First-principles data

crystal; system; method; remark; result
isolated F adatom on Mo(100); -; RPBE; not checked against measurements; adsorption energy from the free atom (negative if bound) -5.142 eV
gas-phase dissociation Cu(nacnac)(PF3)⁺ → Cu(nacnac)⁺ + PF3; nacnac: N,N'-dimethyl-2,4-pentanediiminato; ωB97M-V//ωB97X-D3(BJ); not checked against measurements; dissociation energy at 0 K 1.18 eV